[r2SCAN meta-GGA] Zr2ScBaN4 (space group R-3m, #166): K_0 = 178 GPa
[r²SCAN+U] LuTiO3 (space group Pnma): K_0 = 189 GPa
[r2SCAN meta-GGA] Os7ScHo2B2 (space group R3m, #160): K_0 = 252 GPa
[r2SCAN meta-GGA] Zr9Li4N12 (space group C2/m, #12): K_0 = 179 GPa